First-principles data

LDA predicts that an antiparallel bilayer of CdI2-type CaBr2 sliding from AbC AcB to AbC BaC stacking (sites lettered from the bottom, anions in capitals) (remark: not checked against measurements) has a fixed lattice constant (a = a_monolayer) of 4.115 angstrom, a change in the vacuum-to-vacuum electric potential difference, top minus bottom of 82.8 mV, an out-of-plane 2D switchable polarisation (magnitude of ΔP_z/2) of 0.367 pC/m, an energy barrier for interlayer sliding of 14.69 meV per unit cell, a sliding energy barrier per unit area of 1.002 meV/Å^2 and an interlayer shear strength of 220 MPa.
r2SCAN+rVV10 gives a 6-layer stack of BN in Ab Ca Ab Bc Ab Bc stacking (stacking order: bottom → top, anions: uppercase) a fixed lattice constant (a = a_monolayer) of 2.498 angstrom, a potential step (top vacuum minus bottom vacuum) of 125.2 mV and a perpendicular 2D polarization P_⊥ (positive from bottom to top) of 1.109 pC/m.
LDA predicts that a MgCl₂ layer stacked antiparallel on GaS and sliding from the AbbA BaC to the AbbA CbA configuration (sites labeled bottom to top, uppercase for anions and lowercase for cations, strained to the same lattice parameter) (remark: not checked against measurements) has an in-plane lattice parameter a of 3.541 angstrom, a change in the vacuum-to-vacuum electric potential difference, top minus bottom of 30.6 mV, an out-of-plane 2D switchable polarisation (magnitude of ΔP_z/2) of 0.135 pC/m, a sliding barrier starting from the AbbA BaC stacking configuration of 10.49 meV per unit cell, a sliding barrier per area (out of AbbA BaC stacking) of 0.966 meV/Å² and a barrier to slide out of AbbA CbA stacking of 9.04 meV per unit cell.
optB86b-vdW predicts that a parallel bilayer of GaSe-type AlSe on HfSe2 sliding from AbC AbbA to AbC BccB stacking (sites lettered from the bottom, anions in capitals, strained to a common lattice) (remark: not checked against measurements) has an in-plane lattice parameter a of 3.740 angstrom, a change in the vacuum-to-vacuum electric potential difference, top minus bottom of -71.1 mV and an out-of-plane 2D switchable polarisation (magnitude of ΔP_z/2) of 0.315 pC/m.
optB86b-vdW predicts that a bilayer of BiTeI (I-Bi-Te from the bottom) on BiTeI (Te-Bi-I from the bottom) sliding from AbC AcB to AbC BaC stacking (sites lettered from the bottom, anions in capitals) (remark: not checked against measurements) has a fixed lattice constant (a = a_monolayer) of 4.341 angstrom, a change in the vacuum-to-vacuum electric potential difference, top minus bottom of -11.4 mV, an out-of-plane 2D switchable polarisation (magnitude of ΔP_z/2) of 0.051 pC/m, a monolayer 2D elastic constant C11 of 28.8 N/m and a monolayer 2D elastic constant C12 of 8.2 N/m.
r2SCAN+rVV10 gives a bilayer of GaSe-type GaInSe2 (Se-In-Ga-Se from the bottom) on GaSe-type GaInSe2 (Se-Ga-In-Se from the bottom) sliding from AbbA BccB to AbbA CaaC stacking (stacking order: bottom → top, anions: uppercase) (remark: not checked against measurements) a fixed lattice constant (a = a_monolayer) of 3.873 angstrom, a magnitude of the electrostatic potential step across a lone GaSe-type GaInSe2 layer on this lattice of 0.255 V, a change in the vacuum-to-vacuum electric potential difference, top minus bottom of 10.9 mV, an out-of-plane 2D switchable polarisation (magnitude of ΔP_z/2) of 0.048 pC/m, an interlayer E_bind of 14.92 meV/Å^2 and an energy barrier for interlayer sliding of 14.70 meV per unit cell.
optB86b-vdW gives a bilayer of MoSiGeN4 (N-Ge-N-Mo-N-Si-N from the bottom) on MoSiGeN4 (N-Si-N-Mo-N-Ge-N from the bottom) sliding from AbBcBbA BaAcAaB to AbBcBbA CbBaBbC stacking (sites lettered from the bottom, anions in capitals) (remark: not checked against measurements) a fixed lattice constant (a = a_monolayer) of 2.953 angstrom and a peak interlayer shear stress (out of AbBcBbA BaAcAaB stacking) of 939 MPa.
LDA gives a PtSSe/SnS₂ van der Waals bilayer sliding from AbC AbC to AbC BcA stacking, upper PtSSe layer with S facing SnS₂, Se facing vacuum and Pt in between (sites labeled bottom to top, uppercase for anions and lowercase for cations, strained to the same lattice parameter) (remark: not checked against measurements) an in-plane lattice parameter a of 3.607 angstrom, a change in the vacuum-to-vacuum electric potential difference, top minus bottom of 150.2 mV, an out-of-plane 2D switchable polarisation (magnitude of ΔP_z/2) of 0.665 pC/m, a sliding barrier relative to AbC AbC stacking of 41.54 meV per unit cell, an area-normalized sliding barrier from AbC AbC stacking of 3.686 meV/Å^2 and a barrier to interlayer sliding from the AbC BcA stacking order of 21.49 meV per unit cell.
r2SCAN+rVV10 gives a CuInP2S6-type monolayer of CuAlP2S6 (relaxed from a polar start, dipole pointing up) (remark: another form is lower than the polar one) an in-plane lattice parameter a of 5.947 angstrom.
LDA gives a bilayer of GaSe-type Ga2SeTe (Te-Ga-Ga-Se from the bottom) on ZrSe2 sliding from AbC AccA to AbC BaaB stacking (sites labeled bottom to top, uppercase for anions and lowercase for cations, strained to the same lattice parameter) (remark: not checked against measurements) an in-plane lattice parameter a of 3.789 angstrom.
optB86b-vdW gives a bilayer of GaSe-type In2SSe (S-In-In-Se from the bottom) sliding from AbbA BccB to AbbA CaaC stacking (stacking order: bottom → top, anions: uppercase) (remark: not checked against measurements) a fixed lattice constant (a = a_monolayer) of 3.945 angstrom, a change in the vacuum-to-vacuum electric potential difference, top minus bottom of -5.9 mV and an out-of-plane 2D switchable polarisation (magnitude of ΔP_z/2) of 0.026 pC/m.
LDA predicts that monolayer AgLaP₂S₆ in the CuInP₂S₆ structure (P down, relaxed from a polar starting geometry) (remark: not checked against measurements) has an in-plane lattice parameter a of 6.248 angstrom, a separation of the two outermost atomic planes of 3.30 angstrom, a perpendicular 2D polarization P_⊥ (positive from bottom to top) of -3.18 pC/m and a ΔV (vacuum above minus vacuum below) of -0.360 V.
LDA gives a 3-layer stack of α-In2Se3-type In2S3 (fourfold side down) in AbBcA BcCaB CaAbC stacking (sites lettered from the bottom, anions in capitals) (remark: not checked against measurements) a fixed lattice constant (a = a_monolayer) of 3.824 angstrom.
LDA gives a 5-layer stack of H-MoTe2 in AbA CaC BcB CaC AbA stacking (sites lettered from the bottom, anions in capitals) (remark: not checked against measurements) a fixed lattice constant (a = a_monolayer) of 3.465 angstrom, a potential step (top vacuum minus bottom vacuum) of 0.0 mV and a perpendicular 2D polarization P_⊥ (positive from bottom to top) of 0.000 pC/m.
optB86b-vdW gives a bilayer of WSiGeN4 (N-Ge-N-W-N-Si-N from the bottom) on MoSi2N4 sliding from AbBcBbA BaAcAaB to AbBcBbA CbBaBbC stacking (sites labeled bottom to top, uppercase for anions and lowercase for cations, strained to the same lattice parameter) (remark: not checked against measurements) an in-plane lattice parameter a of 2.929 angstrom, a change in the vacuum-to-vacuum electric potential difference, top minus bottom of -86.3 mV, an out-of-plane 2D switchable polarisation (magnitude of ΔP_z/2) of 0.382 pC/m and a peak interlayer shear stress (out of AbBcBbA BaAcAaB stacking) of 1032 MPa.
optB86b-vdW predicts that a parallel bilayer of CdI2-type ZnCl2 on GaS sliding from AbbA BcA to AbbA CaB stacking (sites labeled bottom to top, uppercase for anions and lowercase for cations, strained to the same lattice parameter) (remark: not checked against measurements) has an in-plane lattice parameter a of 3.573 angstrom, a change in the vacuum-to-vacuum electric potential difference, top minus bottom of 15.6 mV, an out-of-plane 2D switchable polarisation (magnitude of ΔP_z/2) of 0.069 pC/m and a peak interlayer shear stress (out of AbbA BcA stacking) of 246 MPa.
optB86b-vdW gives a bilayer of GaSe-type GaInS2 (S-In-Ga-S from the bottom) on GaSe sliding from AbbA BaaB to AbbA CbbC stacking (sites labeled bottom to top, uppercase for anions and lowercase for cations, strained to the same lattice parameter) (remark: not checked against measurements) an in-plane lattice parameter a of 3.749 angstrom, a change in the vacuum-to-vacuum electric potential difference, top minus bottom of 7.1 mV and an out-of-plane 2D switchable polarisation (magnitude of ΔP_z/2) of 0.032 pC/m.
r2SCAN+rVV10 predicts that a bilayer of SnSSe (S-Sn-Se from the bottom) on ZrSe2 sliding from AbC AcB to AbC BaC stacking (sites lettered from the bottom, anions in capitals, strained to a common lattice) (remark: not checked against measurements) has an in-plane lattice parameter a of 3.763 angstrom, a biaxial strain in the ZrSe₂ layer of -0.76 %, a (a − a_0)/a_0 of the SnSSe (S-Sn-Se from the bottom) layer under biaxial strain of 0.70 %, an unsigned potential step across a free-standing SnSSe layer on this lattice of 0.301 V, a change in the vacuum-to-vacuum electric potential difference, top minus bottom of -112.2 mV and an out-of-plane 2D switchable polarisation (magnitude of ΔP_z/2) of 0.497 pC/m.
r2SCAN+rVV10 gives a ZrSSe/PtSe₂ van der Waals bilayer sliding from AbC AcB to AbC BaC stacking, upper ZrSSe layer with Se facing PtSe₂, S facing vacuum and Zr in between (sites labeled bottom to top, uppercase for anions and lowercase for cations, strained to the same lattice parameter) (remark: not checked against measurements) an in-plane lattice parameter a of 3.709 angstrom, a biaxial strain in the PtSe₂ layer of 0.59 %, a (a − a_0)/a_0 of the ZrSSe (Se-Zr-S from the bottom) layer under biaxial strain of -0.65 %, an unsigned potential step across a free-standing ZrSSe layer on this lattice of 0.059 V, a change in the vacuum-to-vacuum electric potential difference, top minus bottom of -138.6 mV and an out-of-plane 2D switchable polarisation (magnitude of ΔP_z/2) of 0.613 pC/m.
LDA gives a bilayer of WSSe (Se-W-S from the bottom) on WSSe (S-W-Se from the bottom) sliding from AbA BcB to AbA CaC stacking (under a vertical pressure of 4 GPa, sites lettered from the bottom, anions in capitals) (remark: not checked against measurements) a fixed lattice constant (a = a_monolayer) of 3.191 angstrom, a change in the vacuum-to-vacuum electric potential difference, top minus bottom of 187.9 mV, an out-of-plane 2D switchable polarisation (magnitude of ΔP_z/2) of 0.832 pC/m, an energy barrier for interlayer sliding of 42.97 meV per unit cell, a sliding energy barrier per unit area of 4.873 meV/Å^2 and an interlayer shear strength of 1335 MPa.